Calculated properties

formula, system, theory, result
gas-phase protonolysis TS for SiH2I2 + H2O2 → SiHI2OOH + H2, on the singlet potential energy surface, ωB97X-D3(BJ), H–H distance of the bond being formed 1.11 Å; Mayer bond order of the nascent H–H bond 0.35
the reactant complex of the gas-phase protolysis WH2Cp2 + CH3CH2OH → WH(CH3CH2O)Cp2 + H2, singlet, ωB97X-D3(BJ), H–H distance (bond formed in the reaction) 1.91 Å; MBO(H–H) for the bond made in the reaction 0.03